Relaxed structures from a DFT study of P on As's site at the As core of the 90° Shockley partial in GaAs (F-43m)

They can include metastable forms and reference structures, such as a clean host or a free molecule. Learned potentials proposed many of the starting structures, and made any amorphous part.

The defect in the dipole's cell (As287Ga288P), relaxed in r2SCAN:
576
Lattice="19.6274 -19.6999 0.0151 21.968 19.6999 -0.0305 0 0 16.0337" pbc="T T T"
Ga 22.723 -15.997 0.009
As 15.68 -13.53 0.01
As 22.624 -13.54 0.007
Ga 18.003 -12.708 0.011
As 10.981 -10.25 0.021
As 17.971 -10.248 0.007
Ga 20.292 -9.433 0.005
As 20.327 -6.974 0.006
As 27.202 -6.991 -0.001
Ga 22.644 -6.152 0.002
Ga 29.506 -6.202 0.017
Ga 8.596 -6.114 0.017
Ga 15.705 -6.137 0
As 8.503 -3.658 0.017
As 22.774 -3.692 -0.003
As 29.558 -3.745 -0.004
Ga 3.808 -2.865 0.014
Ga 18.194 -2.867 0.001
As 18.536 -0.423 0.001
Ga 1.103 0.416 0.021
As 35.444 2.827 0.002
As 21.142 2.871 -0.004
As 14.359 3.001 -0.01
Ga 23.472 3.708 -0.006
Ga 37.756 3.713 -0.013
Ga 16.641 3.75 -0.001
As 30.602 6.104 0.029
As 16.71 6.185 0.005
As 23.582 6.162 -0.002
Ga 19.003 6.99 -0.002
Ga 25.912 6.976 0.002
Ga 32.939 6.961 -0.001
As 19.022 9.437 0.002
As 25.947 9.437 -0.002
Ga 14.427 10.203 0.025
Ga 21.319 10.264 -0.006
Ga 28.273 10.262 0.01
As 21.279 12.719 -0.01
As 28.246 12.726 -0.006
Ga 16.684 13.463 -0.011
Ga 23.582 13.543 -0.013
As 23.47 15.999 -0.023
Ga 18.84 16.798 -0.024
As 3.445 -0.415 0.077
Ga 7.908 0.398 0.057
Ga 30.586 3.617 0.083
As 14.402 12.642 0.068
Ga 31.867 -3.021 0.212
Ga 13.889 0.619 0.269
As 32.427 -0.63 0.722
Ga 11.644 0.609 1.302
As 34.72 -0.617 1.741
Ga 12.18 -6.047 1.943
As 12.243 -3.565 1.851
As 28.791 -0.477 1.948
Ga 24.329 0.425 1.932
As 10.97 2.931 1.894
Ga 8.703 7.009 1.944
As 16.981 -16.815 2.01
Ga 19.287 -15.985 2.015
As 19.171 -13.532 2.012
As 26.045 -13.507 1.988
Ga 14.473 -12.741 2.015
Ga 21.477 -12.715 2.009
As 14.468 -10.259 2.009
As 21.44 -10.26 2.007
As 28.305 -10.26 1.988
Ga 30.614 -9.509 2
Ga 9.818 -9.386 2.029
Ga 16.803 -9.431 2.014
Ga 23.742 -9.434 2.006
As 30.604 -7.082 2.007
As 16.843 -6.963 2.018
As 23.77 -6.982 2.005
As 9.83 -6.895 2.016
Ga 19.18 -6.151 2.011
Ga 26.075 -6.177 2
As 5.023 -3.669 2.026
As 19.312 -3.691 2.015
As 26.168 -3.72 1.998
Ga 35.101 -3.036 2.006
Ga 21.651 -2.858 1.999
Ga 28.47 -2.934 2.005
Ga 14.688 -2.806 1.979
As 21.975 -0.41 1.984
Ga 17.503 0.412 2.031
Ga 39.269 0.432 1.97
As 4.237 2.871 1.998
As 17.717 2.869 2.004
As 24.638 2.872 1.987
Ga 34.155 3.576 2.007
Ga 20.019 3.698 2.004
Ga 27.01 3.667 1.996
Ga 6.492 3.752 1.96
Ga 13.211 3.822 1.967
As 27.09 6.137 1.999
As 34.102 6.077 1.994
As 13.268 6.241 1.999
As 20.128 6.154 2.003
Ga 29.437 6.945 2.04
Ga 15.573 6.983 2.009
Ga 22.435 6.987 2.003
As 15.579 9.419 2.024
As 22.471 9.445 2.001
As 29.464 9.432 2.014
Ga 17.868 10.24 2.007
Ga 24.786 10.271 2.001
As 17.829 12.688 2.005
As 24.76 12.732 1.995
Ga 20.113 13.523 1.995
Ga 27.078 13.57 2.001
As 19.998 15.977 1.981
Ga 22.279 16.816 1.979
As 21.954 19.273 1.984
Ga 32.889 -6.305 2.115
Ga 7.344 -2.791 2.063
As 15.212 -0.396 2.06
Ga 4.646 0.423 2.064
As 31.709 2.772 2.136
As 32.851 -3.874 2.237
As 7.03 -0.338 2.202
Ga 31.034 0.396 2.452
As 11.756 -0.359 3.632
Ga 11.193 -2.748 3.912
As 38.072 -0.43 3.913
Ga 27.647 0.403 3.903
Ga 35.69 0.416 3.878
Ga 9.858 3.8 3.923
As 9.845 6.232 3.941
As 20.439 -16.824 4.017
Ga 22.732 -15.996 4.02
As 15.677 -13.541 4.014
As 22.619 -13.545 4.014
Ga 18.001 -12.717 4.014
Ga 24.91 -12.724 4.007
As 10.983 -10.259 4.026
As 17.973 -10.258 4.013
As 24.865 -10.277 4.008
Ga 27.16 -9.48 3.998
Ga 13.306 -9.384 4.005
Ga 20.292 -9.441 4.011
As 20.33 -6.983 4.01
As 27.158 -7.046 4.005
As 13.326 -6.895 3.983
Ga 29.466 -6.335 4.011
Ga 22.643 -6.154 4.007
Ga 15.683 -6.107 4.02
Ga 8.674 -5.999 4.027
As 29.458 -3.919 4.002
As 36.232 -3.769 4.031
As 22.764 -3.699 4.003
As 15.783 -3.64 4.03
As 8.7 -3.492 4.03
Ga 3.781 -2.878 4.018
Ga 25.077 -2.876 3.999
Ga 18.168 -2.848 4.018
As 3.441 -0.423 4.017
As 25.349 -0.423 3.974
Ga 1.124 0.421 3.994
Ga 14.054 0.398 4.046
Ga 20.875 0.42 4.023
As 28.15 2.827 4.025
As 14.284 2.873 3.956
As 21.156 2.871 4.003
As 35.415 2.859 3.995
As 7.574 2.997 3.989
Ga 16.579 3.683 4.001
Ga 23.488 3.702 3.996
Ga 37.754 3.701 3.977
As 16.68 6.138 4.011
As 23.597 6.164 4
Ga 32.941 6.948 4.008
Ga 12.135 7.016 4.002
Ga 18.979 6.961 4.006
Ga 25.927 6.985 4.002
As 12.127 9.443 4.009
As 19.009 9.413 4.007
As 25.97 9.456 4.001
Ga 14.437 10.192 4.038
Ga 21.306 10.25 4.005
Ga 28.301 10.302 4.009
As 21.269 12.706 4
As 28.306 12.786 3.999
Ga 16.686 13.481 4.018
Ga 23.571 13.532 3.996
As 23.451 15.986 3.986
Ga 18.847 16.818 3.979
As 18.527 -0.405 4.075
Ga 30.57 3.612 4.132
As 30.597 6.099 4.072
As 14.42 12.621 4.078
Ga 31.667 -3.046 4.241
Ga 8.069 0.608 4.288
As 31.155 -0.641 4.77
Ga 10.308 0.599 5.326
As 28.853 -0.625 5.763
As 34.775 -0.48 5.926
Ga 39.248 0.42 5.927
As 10.94 2.923 5.905
As 16.959 -16.824 6.016
Ga 19.272 -15.996 6.02
As 19.161 -13.541 6.021
As 26.044 -13.505 6.025
Ga 14.51 -12.699 6.018
Ga 21.47 -12.724 6.02
As 21.432 -10.268 6.018
As 28.308 -10.261 6.002
As 14.486 -10.232 6.006
Ga 30.608 -9.484 6.03
Ga 9.818 -9.39 6.03
Ga 16.819 -9.421 6.015
Ga 23.733 -9.445 6.01
As 30.602 -7.055 6.038
As 16.857 -6.962 6.01
As 23.756 -6.995 6.013
As 9.829 -6.899 6.028
Ga 19.191 -6.151 6.013
Ga 26.061 -6.206 6.012
Ga 12.176 -6.049 6.007
As 26.129 -3.759 6.012
As 4.998 -3.699 6.014
As 19.324 -3.696 6.01
As 12.23 -3.563 6.005
Ga 28.426 -3.028 5.994
Ga 21.661 -2.864 6.013
Ga 35.075 -2.944 6.018
Ga 7.305 -2.81 6.013
As 21.991 -0.417 6.019
Ga 24.309 0.437 5.999
As 4.233 2.876 6.013
As 17.696 2.865 6.011
As 24.622 2.882 6.009
Ga 13.23 3.715 5.97
Ga 20.013 3.687 6.004
Ga 26.979 3.694 6.005
Ga 34.235 3.692 6.038
Ga 6.499 3.754 6.018
As 20.122 6.146 6.009
As 13.254 6.165 5.992
As 27.079 6.156 6.015
As 34.155 6.155 6.011
Ga 8.708 7 5.963
Ga 15.553 6.957 6.017
Ga 22.434 6.975 6.004
Ga 29.421 6.973 6.049
As 15.572 9.399 6.039
As 22.468 9.434 6.006
As 29.457 9.451 6.022
Ga 17.866 10.22 6.012
Ga 24.783 10.256 6.004
As 17.836 12.667 6.011
As 24.75 12.716 5.998
Ga 20.114 13.529 6.002
Ga 27.066 13.547 5.996
As 19.999 15.987 5.99
Ga 22.283 16.825 5.99
As 21.972 19.285 5.964
Ga 32.897 -6.293 6.092
Ga 14.643 -2.779 6.056
As 6.749 -0.401 6.094
Ga 4.468 0.413 6.054
Ga 17.326 0.42 6.071
As 32.864 -3.859 6.171
As 14.933 -0.329 6.197
As 31.908 2.825 6.152
Ga 32.549 0.443 6.459
As 10.198 -0.387 7.636
Ga 10.815 -2.773 7.912
As 25.51 -0.422 7.941
Ga 27.904 0.405 7.906
Ga 35.928 0.392 7.882
Ga 9.873 3.771 7.925
As 20.431 -16.825 8.026
Ga 22.723 -15.997 8.026
As 15.681 -13.529 8.027
As 22.624 -13.539 8.024
Ga 18.003 -12.708 8.028
Ga 24.906 -12.68 8.016
As 10.981 -10.249 8.038
As 17.971 -10.248 8.025
As 24.879 -10.236 8.016
Ga 13.316 -9.413 8.014
Ga 20.292 -9.433 8.023
Ga 27.182 -9.437 8.005
As 20.327 -6.974 8.023
As 27.202 -6.99 8.018
As 13.356 -6.94 7.99
Ga 22.645 -6.152 8.02
Ga 29.507 -6.202 8.036
Ga 8.596 -6.114 8.033
Ga 15.706 -6.137 8.017
As 36.217 -3.794 8.01
As 8.503 -3.658 8.033
As 15.834 -3.681 8.011
As 22.776 -3.692 8.022
As 29.559 -3.745 8.047
Ga 3.808 -2.865 8.03
Ga 18.194 -2.867 8.017
Ga 25.099 -2.864 8.018
As 18.536 -0.423 8.017
As 38.223 -0.436 7.965
Ga 1.103 0.416 8.038
Ga 20.856 0.422 8.001
As 28.188 2.847 7.987
As 35.445 2.828 8.02
As 7.629 2.879 7.999
As 21.142 2.871 8.013
As 14.359 3.001 8.007
Ga 23.472 3.708 8.011
Ga 37.757 3.713 8.004
Ga 16.641 3.75 8.016
As 30.602 6.105 8.047
As 9.84 6.205 7.962
As 16.71 6.185 8.022
As 23.582 6.162 8.014
Ga 12.136 6.984 7.995
Ga 19.003 6.99 8.014
Ga 25.912 6.976 8.018
Ga 32.939 6.961 8.016
As 12.128 9.418 8.01
As 19.022 9.437 8.019
As 25.947 9.437 8.015
Ga 14.427 10.203 8.043
Ga 21.319 10.264 8.01
Ga 28.273 10.262 8.027
As 21.279 12.719 8.007
As 28.246 12.726 8.01
Ga 16.684 13.464 8.008
Ga 23.582 13.543 8.004
As 23.47 15.999 7.994
Ga 18.841 16.798 7.998
As 3.445 -0.415 8.094
Ga 7.908 0.398 8.074
Ga 30.586 3.619 8.103
As 14.402 12.642 8.085
Ga 31.869 -3.018 8.23
Ga 13.889 0.619 8.285
As 32.426 -0.628 8.739
Ga 11.644 0.609 9.318
As 34.719 -0.615 9.758
As 12.242 -3.566 9.868
As 10.97 2.93 9.911
As 16.982 -16.815 10.028
Ga 19.288 -15.984 10.032
As 19.171 -13.532 10.029
As 26.046 -13.505 10.005
Ga 14.473 -12.741 10.032
Ga 21.478 -12.714 10.026
As 14.468 -10.259 10.026
As 21.442 -10.259 10.024
As 28.306 -10.256 10.005
Ga 30.609 -9.496 10.025
Ga 9.818 -9.386 10.046
Ga 16.803 -9.431 10.031
Ga 23.744 -9.433 10.024
As 30.597 -7.064 10.037
As 16.842 -6.963 10.035
As 23.771 -6.981 10.023
As 9.829 -6.894 10.033
Ga 19.18 -6.151 10.028
Ga 26.074 -6.176 10.021
Ga 12.18 -6.047 9.959
As 5.023 -3.669 10.043
As 19.309 -3.691 10.033
As 26.184 -3.721 10.026
Ga 35.093 -3.034 10.032
Ga 21.646 -2.858 10.018
Ga 14.687 -2.807 9.995
As 28.797 -0.496 9.975
As 21.974 -0.409 10.001
Ga 17.502 0.411 10.048
Ga 24.328 0.426 9.95
Ga 39.27 0.432 9.987
As 4.238 2.872 10.015
As 17.717 2.869 10.021
As 24.637 2.873 10.004
Ga 34.155 3.576 10.025
Ga 20.019 3.698 10.02
Ga 27.009 3.669 10.015
Ga 6.493 3.753 9.977
Ga 13.212 3.82 9.985
As 27.089 6.139 10.017
As 34.102 6.077 10.011
As 13.269 6.239 10.018
As 20.128 6.154 10.019
Ga 8.704 7.011 9.962
Ga 15.574 6.983 10.027
Ga 22.435 6.987 10.019
As 15.58 9.419 10.042
As 22.472 9.445 10.017
As 29.463 9.433 10.031
Ga 17.869 10.239 10.024
Ga 24.786 10.272 10.017
As 17.83 12.687 10.023
As 24.76 12.732 10.012
Ga 20.114 13.523 10.012
Ga 27.079 13.571 10.017
As 20.001 15.977 10
Ga 22.281 16.816 9.997
As 21.955 19.273 10.002
Ga 32.887 -6.304 10.13
Ga 28.5 -2.964 10.086
Ga 7.345 -2.791 10.08
As 15.212 -0.397 10.076
Ga 4.647 0.423 10.081
Ga 29.436 6.946 10.057
As 7.03 -0.338 10.219
As 31.709 2.77 10.155
As 32.838 -3.874 10.259
Ga 31.034 0.395 10.473
As 11.756 -0.36 11.649
Ga 11.193 -2.748 11.929
As 38.072 -0.429 11.93
Ga 27.646 0.403 11.917
Ga 35.69 0.416 11.895
Ga 9.858 3.8 11.94
As 20.441 -16.822 12.034
Ga 22.734 -15.993 12.037
As 15.677 -13.541 12.031
As 22.622 -13.541 12.031
Ga 18.001 -12.717 12.031
Ga 24.914 -12.717 12.024
As 10.982 -10.259 12.043
As 17.973 -10.258 12.03
As 24.873 -10.268 12.025
Ga 27.17 -9.466 12.015
Ga 13.306 -9.385 12.022
Ga 20.292 -9.441 12.028
As 20.329 -6.983 12.027
As 27.173 -7.028 12.023
As 13.325 -6.896 11.999
Ga 29.467 -6.255 12.029
Ga 22.641 -6.154 12.024
Ga 15.683 -6.107 12.037
Ga 8.674 -5.999 12.044
P 29.467 -3.906 12.027
As 36.232 -3.77 12.048
As 22.762 -3.699 12.02
As 15.781 -3.641 12.046
As 8.7 -3.492 12.047
Ga 3.783 -2.877 12.035
Ga 25.075 -2.879 12.016
Ga 18.164 -2.848 12.034
As 3.442 -0.422 12.034
As 25.348 -0.424 11.99
Ga 1.125 0.422 12.011
Ga 20.873 0.421 12.039
As 28.149 2.826 12.041
As 14.285 2.871 11.973
As 21.155 2.872 12.02
As 35.416 2.859 12.012
As 7.574 2.998 12.005
Ga 16.58 3.683 12.018
Ga 23.486 3.703 12.012
Ga 37.755 3.701 11.994
As 16.681 6.138 12.028
As 9.846 6.233 11.958
As 23.596 6.165 12.017
Ga 32.941 6.947 12.025
Ga 12.135 7.018 12.019
Ga 18.98 6.96 12.022
Ga 25.926 6.988 12.018
As 12.127 9.446 12.026
As 19.01 9.413 12.023
As 25.97 9.458 12.017
Ga 21.307 10.25 12.021
Ga 28.301 10.303 12.026
As 21.27 12.706 12.016
As 28.307 12.787 12.016
Ga 16.685 13.479 12.035
Ga 23.571 13.532 12.013
As 23.453 15.986 12.003
Ga 18.847 16.819 11.996
As 18.525 -0.405 12.092
Ga 14.055 0.397 12.063
Ga 30.569 3.612 12.148
As 30.597 6.098 12.089
Ga 14.437 10.194 12.054
As 14.419 12.623 12.095
Ga 31.618 -3.07 12.254
Ga 8.07 0.608 12.305
As 31.148 -0.654 12.784
Ga 10.309 0.599 13.343
As 28.849 -0.635 13.771
As 34.774 -0.481 13.942
Ga 39.248 0.42 13.944
As 10.94 2.923 13.921
As 16.959 -16.824 14.032
Ga 19.273 -15.996 14.036
As 19.162 -13.54 14.038
As 26.045 -13.503 14.041
Ga 14.509 -12.7 14.035
Ga 21.471 -12.723 14.036
As 21.433 -10.267 14.034
As 28.308 -10.259 14.018
As 14.485 -10.233 14.022
Ga 30.605 -9.472 14.039
Ga 9.818 -9.39 14.046
Ga 16.818 -9.422 14.032
Ga 23.735 -9.444 14.026
As 16.856 -6.963 14.026
As 23.756 -6.995 14.029
As 30.596 -7.038 14.044
As 9.829 -6.899 14.045
Ga 19.19 -6.151 14.03
Ga 26.059 -6.206 14.026
Ga 12.176 -6.05 14.024
As 26.142 -3.761 14.019
As 4.998 -3.699 14.031
As 19.32 -3.696 14.026
As 12.23 -3.563 14.022
Ga 28.449 -3.051 13.954
Ga 21.655 -2.864 14.026
Ga 35.065 -2.945 14.027
Ga 7.306 -2.81 14.03
As 21.989 -0.417 14.034
Ga 24.306 0.438 14.014
As 4.234 2.877 14.03
As 17.696 2.865 14.028
As 24.621 2.883 14.025
Ga 13.231 3.713 13.986
Ga 20.013 3.687 14.021
Ga 26.976 3.698 14.018
Ga 6.499 3.756 14.035
As 20.123 6.146 14.026
As 13.256 6.163 14.007
As 27.078 6.159 14.03
As 34.154 6.153 14.027
Ga 8.709 7.002 13.979
Ga 15.554 6.957 14.034
Ga 22.434 6.976 14.021
As 22.468 9.434 14.023
As 29.457 9.451 14.039
Ga 17.867 10.219 14.028
Ga 24.783 10.257 14.021
As 17.837 12.666 14.026
As 24.75 12.716 14.016
Ga 20.114 13.528 14.018
Ga 27.066 13.547 14.013
As 20.001 15.987 14.005
Ga 22.284 16.826 14.006
As 21.972 19.286 13.981
Ga 32.896 -6.292 14.11
Ga 14.642 -2.779 14.073
As 6.749 -0.401 14.111
Ga 4.469 0.414 14.071
Ga 17.326 0.42 14.088
Ga 34.233 3.69 14.053
Ga 29.421 6.974 14.065
As 15.573 9.4 14.055
As 32.85 -3.859 14.179
As 14.932 -0.329 14.214
As 31.907 2.818 14.165
Ga 32.546 0.433 14.472
As 10.199 -0.387 15.653
Ga 10.815 -2.773 15.929
Ga 27.898 0.409 15.911
Ga 35.927 0.391 15.898
Ga 9.873 3.77 15.941
As 20.431 -16.825 16.043
Ga 24.906 -12.68 16.033
As 24.878 -10.237 16.033
Ga 13.315 -9.413 16.031
Ga 27.182 -9.438 16.022
As 13.356 -6.94 16.007
As 36.217 -3.795 16.016
As 15.834 -3.681 16.029
Ga 25.097 -2.865 16.021
As 25.507 -0.422 15.955
As 38.222 -0.436 15.981
Ga 20.856 0.422 16.018
As 7.63 2.879 16.015
As 28.186 2.85 15.997
As 9.84 6.205 15.977
Ga 12.136 6.984 16.006
As 12.129 9.417 16.015
